Computed values

1. CsK2Mo3F12 (space group R-3m): r2SCAN+U hull distance 43 meV atom⁻¹, mass density 3.57 g/cm³
2. rubidium fluorosulfite (space group P2_1/m): r2SCAN shifted to the HSE06 gap n∞ 1.54, clamped-ion dielectric permittivity ε(∞) 2.36, index of refraction n for 589 nm light 1.55, birefringence Δn at long wavelengths 0.118, birefringence (λ = 589 nm) 0.125, Abbe number Vd 52
3. InAu3Ag3 (space group P6_3/m): r2SCAN meta-GGA avg. Bader vol. (Ag) 16.8 Å³, avg. Bader vol. (Au) 19.3 Å³, avg. Bader vol. (In) 17.0 Å³
4. LiCrS2 (space group P-3m1): r2SCAN meta-GGA net magnetization 0.0 Bohr magnetons per atom
5. BaCuMg2Se4 (space group Cmcm): r2SCAN meta-GGA (remark: metallic, and in good metals electrons carry most of the heat) Pugh's ratio B/G 2.73, vl 4.00 km s⁻¹, vt 1.99 km s⁻¹, mean sound speed 2.23 km s⁻¹, T_Debye 231 K, minimum lattice thermal conductivity 0.54 W/(m K)
6. Y8GeP3S4 (space group R-3m): r2SCAN meta-GGA E_f -2.0 eV/atom
7. AmK4O4 (space group C2/m): r2SCAN meta-GGA average Bader charge of K 0.78 e, average Bader charge of Am 2.22 e, average Bader charge of O -1.34 e
8. Sr3Cu2Sn7 (space group Cmmm): r2SCAN meta-GGA stiffness matrix element C11 87.4 GPa, stiffness matrix element C12 37.0 GPa, stiffness matrix element C13 37.7 GPa, stiffness matrix element C22 90.2 GPa, stiffness matrix element C23 30.6 GPa, stiffness matrix element C33 71.9 GPa